The reaction O-H* + HfCp(NMe2)3 → O-Hf(C5H5)(NMe2)2* + HNMe2 (HfCp(NMe2)3 = (cyclopentadienyl)tris(dimethylamido)hafnium) at a full inhibitor layer of HCOOH (bound by HCOOH + OH* → CHO2* + H2O; 6.7 per nm²), less one molecule per cell, on amorphous HfO2 with 6.7 OH per nm² (1.19 nm² cell, gas at 10 Pa) was studied in transition-state theory on r2SCAN+rVV10 (remark: not checked against measurements; a lower path may exist; a surface atom is drawn up, over an unknown barrier; from a constrained structure, not a true saddle; one patch of a glass that a learned potential made; other bonds change too; the top may be a constrained point on the way into the layer; with estimated vibrations), where its log10 of the net turnover frequency in s⁻¹ at 150 °C, neglecting competing reactions equals -20.7, its log10 of the net turnover frequency in s⁻¹ at 250 °C, neglecting competing reactions equals -18.1 and its log10 of the net turnover frequency in s⁻¹ at 350 °C, neglecting competing reactions equals -16.3.

The reaction Hf(NMe2)4 → C8H23HfN4* + H* (by C-H scission; Hf(NMe2)4 = tetrakis(dimethylamido)hafnium) at a full inhibitor layer of 1-hexyne (bound by BuCCH → C6H9* + ½ H2; 6.3 per nm²), less one molecule per cell, on bare Ru(0001) (1.57 nm² cell, gas at 10 Pa) was studied in transition-state theory on rev-vdW-DF2//r2SCAN+rVV10 (remark: not checked against measurements; from a constrained structure, not a true saddle; the final products' energy is unknown; with estimated vibrations), where its log10 of the net turnover frequency in s⁻¹ at 150 °C, neglecting competing reactions equals -50.8, its log10 of the net turnover frequency in s⁻¹ at 250 °C, neglecting competing reactions equals -42.4 and its log10 of the net turnover frequency in s⁻¹ at 350 °C, neglecting competing reactions equals -36.6.

The reaction [C4H10O2Si]H* + RuO4 → [C4H10O2Si]ORuO2(OH)* at a full inhibitor layer of butyltrihydroxysilane (bound by Si(nBu)(OH)3 + H* → SiC4H11O2* + H2O; 2.8 per nm²) on amorphous SiO2 with 4.1 OH/nm² (1.45 nm² cell, gas at 10 Pa) was studied in transition-state theory on rev-vdW-DF2//r2SCAN+rVV10 (remark: not checked against measurements; one patch of a glass that a learned potential made; the product can fall back, so it assumes a further step that takes 1 s; the slab has a lower form; with estimated vibrations), where its log10 of the net turnover frequency in s⁻¹ at 150 °C, neglecting competing reactions equals -8.0, its log10 of the net turnover frequency in s⁻¹ at 250 °C, neglecting competing reactions equals -7.5 and its log10 of the net turnover frequency in s⁻¹ at 350 °C, neglecting competing reactions equals -8.2.

Within transition-state theory on HSE06-D3(BJ)//r2SCAN+rVV10, the reaction N-H* + HfCl4 → N-HfCl3* + HCl at a full inhibitor layer of butylamine (bound by BuNH2 → C4H11N*; 1.7 per nm²), less one molecule per cell, on amorphous Si3N4 with 4.3 NH2 and 4.3 NH per nm² (1.16 nm² cell, gas at 10 Pa) (remark: not checked against measurements; from a constrained structure, not a true saddle; its edge-sharing tetrahedra may be unusually reactive; one patch of a glass that a learned potential made; the products lie above the transition state; the slab has a lower form; with estimated vibrations) is found to have a log10 of the net turnover frequency in s⁻¹ at 150 °C, neglecting competing reactions of -4.3, a log10 of the net turnover frequency in s⁻¹ at 250 °C, neglecting competing reactions of -0.3 and a log10 of the net turnover frequency in s⁻¹ at 350 °C, neglecting competing reactions of 2.4.